{"formula": "RuAsSe", "sg": "P2_1", "case": "Se vacancy (V_Se), at (0.35, 0.88, 0.88) on Wyckoff site 2a, growth optimized to form this defect", "xc": "r2SCAN with HSE06 band edges", "remark": "further charges may be stable", "defect formation enthalpy with the Fermi energy at midgap [eV]": 2.43}
{"formula": "CdSnSbP", "sg": "Cc", "case": "Sb vacancy, in the growth that favours it most", "xc": "r2SCAN+rVV10 with HSE06 band edges", "remark": "further charges may be stable", "defect formation enthalpy with the Fermi energy at midgap [eV]": 1.54}